At the CHGNet 0.3.0 (machine-learned potential) level, BaCu₂O₂ (space group I4₁/amd) (-4.5% biaxial strain in the (100) plane) shows an E_strained − E_unstrained of 30.16 meV per atom and an avg. in-plane stress (+ = tension) of -6.635 GPa.